First-principles data

We ran r2SCAN molecular dynamics on the recoil ejection of RuO from the surface of pristine Ru(0001) after an uptake of 11.9 O atoms nm⁻² (RuO kicked as a unit along the outward surface normal, shared ligands included, bound by 9 Ru-Ru, 2 Ru-O and 2 O-Ru bonds, Ru 1.20 Å below the topmost atom, 0.76 nm² supercell, T = 0 K) (remark: this method missed its lab check on differences between elements' cohesive energies; it probably has to squeeze past another atom; the threshold for a recoil of one of its atoms alone could be quite different) and found that its threshold recoil energy (at which the Ru leaves as Ru) is 10.4 eV.
When the Hf(Al)–Y(Al) complex in AlN (charge 0, spin 1/2, about C1 symmetry, nucleus: Al with 4 N at 1.88 to 1.89 Å, 5.31 Å from the atom with the most spin) is calculated with hybrid DFT (HSE06) (remark: the isotropic part lacks core polarization), the isotropic ²⁷Al hyperfine coupling a is 21.5 MHz and the axial ²⁷Al hyperfine coupling b (A∥ = a + 2b) is 0.97 MHz.
When a single Ni adatom on Cu(100) under 3% of biaxial tension is calculated with r2SCAN+rVV10, the distance to the nearest Cu atom (at its lowest site) is 2.34 Å, the height above the clean surface's outermost atom (at its lowest site) is 1.38 Å, the Bader charge (at its lowest site) is -0.01 e and the magnitude of its Hirshfeld spin moment (at its lowest site) is 0.92 μB.
We ran r2SCAN with semicore states on an O atom (bonded to 4 In at 2.18 to 2.45 Å) in a-InZnO (In:Zn = 5:1) (defect-free quenched configuration #5) (remark: such values missed their lab check; a learned potential made the glass; the sign means little, as η is near 1) and found that its quadrupole coupling C_Q of ¹⁷O is -2.71 MHz.
When the Al(La)–V(O) complex in A-type La₂O₃ (charge +1, spin 1/2, on the O site with 6 La at a mean 2.73 Å, about Cs symmetry, nucleus: O with 1 Al at 1.80 Å and 3 La at 2.52 to 2.68 Å, 5.4 Å from the atom with the most spin, mean of 2 alike) is calculated with hybrid DFT (HSE06), the isotropic ¹⁷O hyperfine coupling a is -7.33 MHz, the axial ¹⁷O hyperfine coupling b (A∥ = a + 2b) is -1.44 MHz, the quadrupole coupling eQVzz/h of ¹⁷O is -1.55 MHz, the field-gradient asymmetry η is 0.46, the net spin on the atom (in its Voronoi cell) is 0.041 electrons and the net s spin on the atom (in its PAW sphere) is 0.001 electrons.
When the surface reaction CH₃CHC_ads → CH₂CHC_ads + H_ads on single-crystal Ir(100) is calculated with optB88-vdW//rev-vdW-DF2 (remark: the same calculation in rev-vdW-DF2 missed its lab check), the activation barrier from the adsorbed reactant is 0.71 eV.
When S on O's site next to Zr on Si's site in alpha-quartz SiO2 (space group P3221) (charge +3, spin 1/2, about C1 symmetry, nucleus: O with 1 S at 1.58 Å and 1 Si at 1.74 Å, 1.58 Å from the atom with the most spin) is calculated with hybrid DFT (HSE06), the net p spin on the atom (in its PAW sphere) is 0.141 electrons.
When an O atom (bonded to 2 In and 2 Zn; 2.35 Å from the defect) at interstitial H (charge -1; as H on metal; nearest metals Zn at 1.9 Å, In at 1.9 Å, Zn at 2.1 Å, Zn at 2.2 Å and In at 3.4 Å) in a-In–Ga–Zn–O with cation ratio In:Ga:Zn = 2:1:3 is calculated with HSE06 on r2SCAN geometries (remark: such values missed their lab check; a learned potential made the glass; usually not the lowest form at this charge; includes a lasting rearrangement of the glass), the quadrupole coupling C_Q of ¹⁷O is -4.46 MHz.
We ran hybrid DFT (HSE06) on Os on Ga's site in InGaZnO4 (space group P2/m) (Ga and Zn ordered in rows, charge 0, spin 3/2, about Cs symmetry, nucleus: Zn with 4 O at 1.96 to 2.01 Å, 3.54 Å from the atom with the most spin, mean of 2 alike) (remark: the isotropic part lacks core polarization) and found that its principal ⁶⁷Zn hyperfine value (smallest in size) is 3.08 MHz, its principal ⁶⁷Zn hyperfine value (middle in size) is 3.40 MHz and its principal ⁶⁷Zn hyperfine value (largest in size) is 4.00 MHz.
When Ni(PF₃)₃(a) → Ni(PF₃)₂(a) + PF₃(a) at the Al-terminated NiAl(100) surface is calculated with RPBE//rev-vdW-DF2 (remark: only an estimate, as no saddle converged), the activation barrier from the adsorbed reactant is 0.73 eV.
We ran RPBE-D3(0) on r2SCAN+rVV10 geometries on one Br atom on unsupported pristine monolayer WS₂ in the 1H phase (as landed) and found that its net spin moment is 1 μB.
When Ca on Ga's site next to Mn on Ga's site in wurtzite GaN (space group P63mc) (net spin 4 μB at charge -1 and 5 μB at charge -2) is calculated with DD-r2SCAN (remark: the pair isn't bound at some charges; such barriers missed their lab check, and real ones can be far lower), the classical capture barrier from the configuration-coordinate curves (electron capture at charge -1) is 0.04 eV, the Marcus capture barrier (electron capture at charge -1) is 0.05 eV and the Marcus capture barrier (hole capture at charge -2) is 1.19 eV.